First-principles data

compound; space group; system; theory; remark; result
gaseous Hf(NMe2)3(NSi2H6); -; name: tris(dimethylamido)(disilylamido)hafnium; ωB97M-V//ωB97X-D3(BJ); not checked against measurements; "first vertical ionization energy 7.96 eV; adiabatic ionization energy (rearranged cation) 7.17 eV"
amorphous In-Ga-Zn oxide (In:Ga:Zn = 1:3:6); -; "O atom (bonded to 1 In, 2 Ga and 1 Zn; 2.83 Å from the defect) at an O vacancy (charge +2; the missing O was bonded to 1 Ga and 3 Zn; nearest metals Zn at 1.7 Å, Ga at 2.3 Å, Ga at 2.6 Å, Zn at 2.8 Å and Zn at 2.8 Å)"; r²SCAN; "not checked against measurements; a learned potential made the glass; includes a lasting rearrangement of the glass; without the cell's charged background, about 0.2 eV higher per unit of positive charge; with the core hole its sign may differ"; "O 1s BE shift (initial state only) vs. mean O BE of the defect-free film 0.06 eV; O 1s binding energy shift in the initial-state approximation, relative to the same atom without the defect -0.58 eV"
hydroxylated α-Al2O3(0001) with 15.3 bridging OH/nm²; -; "reaction (O)2Al(OiPr)* + H2O → (O)2Al(OH)* + iPrOH (co-reactant's ligand exchange; following O-H* + AlMe2(OiPr) → O-AlMe(OiPr)* + CH4 and then O-H* + O-AlMe(OiPr)* → (O)2Al(OiPr)* + CH4; the grafted Al is bonded to two O and one OH of the surface), slab model with a 1.37 nm² lateral cell"; r2SCAN+rVV10; -; "TS distance between the H and O atoms that become bonded 1.11 angstrom; TS distance between the Al and O atoms that become bonded 2.14 angstrom; TS bond length of the O–H bond that is cleaved 1.32 angstrom; TS bond length of the Al–O bond that is cleaved 1.87 angstrom; minimum possible magnitude of the imaginary frequency at the saddle point 458 cm⁻¹"
α-cristobalite SiO2(101) with 4.9 single silanols per nm²; -; "reaction O-Si(SiCl3)Cl2* + H2O2 → O-Si(SiCl3)Cl(OOH)* + HCl (co-reactant's ligand exchange; following O-H* + Si2Cl6 → O-Si(SiCl3)Cl2* + HCl; the grafted Si is bonded to one O of the surface; SiCl3 = trichlorosilyl), 1.63 nm² cell"; transition-state theory on HSE06-D3(BJ)//r2SCAN+rVV10; r2SCAN+rVV10 missed its lab check on barriers; "log10 of the reaction rate per free site (s⁻¹) from the gas phase at 1 Torr and 100 °C -4.1; log10 of the reaction rate per free site (s⁻¹) from the gas phase at 1 Torr and 200 °C -3.1; log10 of the reaction rate per free site (s⁻¹) from the gas phase at 1 Torr and 300 °C -2.5; log10 of the reaction rate per free site (s⁻¹) from the gas phase at 1 Torr and 400 °C -2.0; lg(k/s⁻¹) for passage over the barrier from the adsorbed state at 100 °C 0.2; lg(k/s⁻¹) for passage over the barrier from the adsorbed state at 200 °C 2.6"
C; Fd-3m; B on C's site next to Mg on C's site, charge +1, spin 1, about C3v symmetry; PBEsol on HSE06 geometries; -; "total spin population on the B atoms 0.00 electrons; total spin population on the C atoms 1.88 electrons; total spin population on the Mg atoms 0.11 electrons"
reaction Al(N(CH3)2)2(CH3)* → Al(N(CH3)2)(CH3)* + N(CH3)2* on Al-terminated Al3Ti(110) precovered with 8.6 C per nm²; -; slab area 1.4 × 10⁻¹⁴ cm² per cell; r2SCAN+rVV10//rev-vdW-DF2; "the same calculation in rev-vdW-DF2 missed its lab check on clean surfaces' barriers; the layer has a lower arrangement that the search missed; the surface itself rearranges; counts from the reactant's rearranged layer; may include a further rebuilding of the surface; any barrier to entering the layer is left out"; saddle-point energy with respect to the gaseous reactant -3.96 eV
gas-phase oxidative addition Ru(CH3)Cp(CO) + Cl2 → Ru(CH3)CpCl2(CO); -; -; ωB97X-D3(BJ); -; "length of the broken Cl–Cl bond at the product geometry 3.13 angstrom; product Mayer bond order (MBO) for the broken Cl–Cl bond 0.00; Ru-Cl distance of the shorter new bond in the product 2.35 angstrom; Mayer bond index of the shorter new Ru–Cl bond in the product 0.88; product Ru-Cl bond length, longer new bond 2.38 angstrom; Mayer BO of the longer new Ru-Cl bond in the product 0.89"
hexagonal La2O3; P-3m1; N on O's site, net spin 0 μB at charge +7 and 1 μB at charge +6, in a metastable form at charge +6; HISS + one-dimensional multiphonon theory with HSE06 coupling; "it has rearranged away from the named sites; one charge is never the lowest (negative U); an unsure charge correction; from an extrapolated curve; other routes probably dominate; such values missed their lab check badly, and real capture can be far faster"; electron capture cross section by direct multiphonon emission at 300 K for the defect in charge state +7 2.2e-15 cm²
H at the Σ3 (112)[1-10] symmetric tilt grain boundary (coherent twin) in bcc W; -; interstitially segregated, 8.13 solute atoms per square nanometre; PBEsol with spin–orbit coupling + Landauer transport; "the same calculation in r2SCAN missed its lab check on pure metals' clean boundaries; may not be converged"; "solute contribution to the specific grain boundary resistance 0.010 fΩ m²; AR 1.20 fΩ m²; mean probability of electron backscattering at the interface 48.4 %; Landauer–Büttiker conductance per unit area 0.4026 ×10¹⁵ S/m²"
reaction SiCl* → Cl* + Si* on Ni-terminated δ-Ni2Si(100) (axes b < a < c) precovered with 3.8 SiCl per nm²; -; slab area 1.05 × 10⁻¹⁴ cm² per cell; RPBE//rev-vdW-DF2; -; "transition-state energy relative to the adsorbed reactant 0.73 eV; transition-state energy relative to the separately adsorbed products 0.66 eV"
arsenic(III) selenide; C2/m, No. 12; Nb on the As site (Nb(As)), 4i lattice site, nearest-neighbour shell of 6 Se atoms, mean separation 2.68 Å; r2SCAN+rVV10; -; "QTAIM charge of the Nb atom with the defect in the +2 charge state 1.77 e; QTAIM charge of the Nb atom with the defect in the +1 charge state 1.66 e; QTAIM charge of the Nb atom with the defect in the -1 charge state 1.59 e; QTAIM charge of the Nb atom with the defect in the -2 charge state 1.60 e"
amorphous ternary oxide containing indium and gallium in a mole ratio of 3 to 1; -; O atom (bonded to 4 In at 2.15 to 2.35 Å), pristine, quenched model 5; LAK on r2SCAN geometries; "such values missed their lab check; a learned potential made the glass"; ¹⁷O NMR quadrupolar coupling parameter C_Q 1.90 MHz